Computed values

Within r2SCAN meta-GGA, SiGe5P8 in Pm (remark: doubtful: it includes the strain energy of another functional's geometry) is found to have a formation energy of 0.21 eV/atom.

Within PET-OMat-S (machine-learned potential), HfZrTaN3 in P-3m1 is found to have a formation energy of -1.53 eV/atom.

Sn3SiGe4 in P3m1 was studied in DFT (PBEsol), where its formation energy equals 0.07 eV/atom.

Within MACE-MPA-0 (machine-learned potential), polar orthorhombic HfO2 in Pca21 is found to have a formation energy of -3.71 eV/atom. In the lab, HfO2 (phase not stated) shows a formation enthalpy of -266 kcal/mol (298 K).